Computed values

Task: estimate the r2SCAN+rVV10 result for monoclinic HfPbTl₂Se₄ [C2/c].
Answer: formation energy -0.9 eV/atom

Q: What does r²SCAN give for monoclinic Li₃BO₃ [Cc]?
A: The formation energy is -2.4 eV/atom.

Task: estimate the r²SCAN result for triclinic LiNa₅Si₂O₇ [P1̄].
Answer: formation energy -2.4 eV/atom

Q: What does r2SCAN+rVV10 give for Sb2O3 [Cmc21]?
A: The formation energy is -1.4 eV/atom.
In the lab, Sb4O6 (phase not stated) shows a formation enthalpy of -1441 kJ/mol (298.15 K).